First-principles data

According to GGA-PBE, the (101) facet of cobalt nickel silicide CoNiSi4 (P4/mmm) (9.2 Å film) (remark: doubtful: it includes the strain energy of another functional's geometry) has a surface energy of 1.3 J/m^2.
In experiments on Ta (Im-3m), the mean surface energy is 2.5 J/m² (solid at melting point). According to LDA (VWN), bcc tantalum metal(001) surface (14.8 Å film) (remark: doubtful: it includes the strain energy of another functional's geometry) has a surface energy of 2.9 J/m^2.
According to GGA-PBE, the (11-20) surface of RbLuOS (R3m) (3.7 Å film) has a surface energy of 0.2 J/m^2.
At the GGA-PBEsol level, the (001) surface of cotunnite-type SrH2 (Pnma) (14.4 Å film) shows a surface energy of 0.6 J/m^2.